With DD-RSH-CAM, we obtain for the molybdenum interstitial (Mo_{i}) in cubic SrTiO3 (#221) (remark: a lower state may be missing; this method missed its lab check on levels) a zero-phonon line for hole capture in charge state +4 of 2.37 eV, a structural relaxation energy after a defect of charge +4 captures a hole of 1.41 eV, a mean phonon energy of the q → q + 1 hole-capture transition with q = +4 of 65 meV, a classical hole capture barrier (q = +4) of 0.16 eV, a luminescence peak if a centre of charge +4 captures a hole radiatively of 0.96 eV and a free-to-bound emission linewidth at room temperature (hole capture in charge state +4) of 0.77 eV. Calculations on the gas-phase reaction B(NH2)3 → B(NH2)2 + NH2 with a collision-limit estimate on r2SCAN-D4//PBE0-D3(BJ) (remark: not checked against measurements) yield an upper-limit estimate of log10(k∞ / s⁻¹) at T = 200 °C of -36.0, an upper-limit estimate of log10(k∞ / s⁻¹) at T = 300 °C of -26.5 and an upper-limit estimate of log10(k∞ / s⁻¹) at T = 400 °C of -19.9.